compound, space group, method, remark, mixing enthalpy with respect to Cm Ca2AuZn3 and Cm Sr2AuZn3 [meV per atom]
SrCaAuZn3, Cm, LDA, doubtful: it includes the strain energy of another functional's geometry, -3.792